First-principles data

We ran r2SCAN+rVV10 on a W atom (in C10H24N3W; bonded to 3 N, and to Mo of the surface) of reacted W(NtBu)2(NMe2)2 (split into C10H24N3W (on Mo) and C2H6N (on Mo)) on clean Mo(110) (surface concentration Γ = 0.65 nm⁻²) (remark: other products may be lower) and found that its minimum W–N bond length is 1.92 Å, its d_max(W–N) is 1.97 Å, its W–Mo bond length to the surface is 2.50 Å and its vertical position with respect to the top non-H surface atom prior to adsorption is 2.2 Å.